DFT results

| crystal | symmetry | theory | V/N [A^3/atom] |
|---|---|---|---|
| Al2VO4(AsO4) | C2, monoclinic | r2SCAN+U | 16 |
| LiCuCl2 | I-42d, tetragonal | PBE | 20 |